Q: What does transition-state theory on rev-vdW-DF2//r²SCAN+rVV10 give for the reaction C2H5S* + H2O → EtSH + OH* at a full inhibitor layer of ethanethiol (bound by EtSH + OH* → C2H5S* + H2O; 3.3 per nm²) on amorphous HfO2 with 6.7 OH per 100 Å² of surface (1.19 nm² surface unit cell, gas-phase pressure of 10 Pa) (remark: r2SCAN+rVV10 missed its lab check on layers' densities and losses; one patch of a glass that a learned potential made; the reference surface relaxed to a lower form; the saddle may be that of another motion)?
A: The base-10 logarithm of the per-site net rate in s⁻¹ at 150 °C, assuming no competing reactions is -0.9, the base-10 logarithm of the per-site net rate in s⁻¹ at 250 °C, assuming no competing reactions is -0.7, the base-10 logarithm of the per-site net rate in s⁻¹ at 350 °C, assuming no competing reactions is -0.6 and the base-10 logarithm of the per-site net rate in s⁻¹ at 450 °C, assuming no competing reactions is -0.5.